{"compound": "H₂O* + F* → HF* + OH* on Mo(111)", "method": "harmonic transition-state theory on optB88-vdW//rev-vdW-DF2", "remark": "the same calculation in rev-vdW-DF2 missed its lab check on barriers", "lg(k_rev/s⁻¹) at 300 °C, site-normalised, unit coverages": 11.4}
{"compound": "SiIN(CH₃)₂* → N(CH₃)₂* + SiI* on Si-terminated C54-TiSi₂(111)", "method": "harmonic transition-state theory on optB88-vdW//rev-vdW-DF2", "remark": "the same calculation in rev-vdW-DF2 missed its lab check on barriers; a lower minimum than the products' lies just after the saddle", "lg(k_rev/s⁻¹) at 300 °C, site-normalised, unit coverages": 9.6}
{"compound": "surface step MoI₄* + Si* ⟶ MoI₃* + SiI* on tetragonal MoSi₂(112) terminated by Si", "method": "harmonic transition-state theory on RPBE//rev-vdW-DF2", "remark": "the surface itself rearranges; a lower path, on which other bonds change too, may exist", "lg(k_rev/s⁻¹) at 300 °C, site-normalised, unit coverages": -9.2}
{"compound": "the reaction Ru(CH2C(CH)CH2)(CO)3* → Ru(CO)3* + CH2C(CH)CH2* on Ru(10-11)", "method": "harmonic transition-state theory on r²SCAN+rVV10//rev-vdW-DF2", "remark": "the same calculation in rev-vdW-DF2 missed its lab check on barriers; a ligand is bound by another atom than usual; only an estimate, as no saddle converged", "lg(k_rev/s⁻¹) at 300 °C, site-normalised, unit coverages": 8.4}